Computed values

Calculations on amorphous InGaZnO4 (quenching rate = 270 K/ps) with one O atom replaced by F (original local environment of the O site: 1 Ga at 1.87 Å, 2 Zn at 2.03 and 2.05 Å, 1 In at 2.26 Å) with HISS (remark: a learned potential made the glass; not checked against measurements; one site in one model; includes a lasting rearrangement of the glass) yield an E_CBM - E(+1/-1) of -0.07 eV.